First-principles data

r2SCAN gives LiSn<sub>4</sub>Se<sub>5</sub> (space group I4/m, no. 87) a majority-minus-minority spin polarisation of the current of 0.00 %, a smallest principal value of the plasma frequency tensor of 2.82 eV, a maximum directional plasma frequency ω<sub>p</sub>,max of 4.06 eV, a ρλ of 28.0 10⁻¹⁶ Ω m², a resistivity × electron MFP, best axis of 18.8 10⁻¹⁶ Ω m² and a worst-axis ρλ product of 37.0 10⁻¹⁶ Ω m².
r2SCAN gives Tc5Si3 (space group I4/mcm) a majority-minus-minority spin polarisation of the current of 0.00 %, a smallest principal value of the plasma frequency tensor of 2.47 eV, a maximum directional plasma frequency ω<sub>p</sub>,max of 3.67 eV, a ρλ of 14.5 10⁻¹⁶ Ω m², a resistivity × electron MFP, best axis of 10.3 10⁻¹⁶ Ω m² and a worst-axis ρλ product of 18.4 10⁻¹⁶ Ω m².
r2SCAN predicts that Co<sub>2</sub>Pt<sub>3</sub> (space group I4/mmm, no. 139) has a majority-minus-minority spin polarisation of the current of 42 %, a smallest principal value of the plasma frequency tensor of 5.12 eV, a maximum directional plasma frequency ω<sub>p</sub>,max of 7.23 eV, a ρλ of 7.8 10⁻¹⁶ Ω m², a resistivity × electron MFP, best axis of 6.3 10⁻¹⁶ Ω m² and a worst-axis ρλ product of 15.0 10⁻¹⁶ Ω m².
r2SCAN gives Y<sub>3</sub>Ag (space group Pnma, no. 62) a majority-minus-minority spin polarisation of the current of 0.00 %, a smallest principal value of the plasma frequency tensor of 1.20 eV, a maximum directional plasma frequency ω<sub>p</sub>,max of 1.26 eV, a ρλ of 61.1 10⁻¹⁶ Ω m², a resistivity × electron MFP, best axis of 56.7 10⁻¹⁶ Ω m² and a worst-axis ρλ product of 64.6 10⁻¹⁶ Ω m².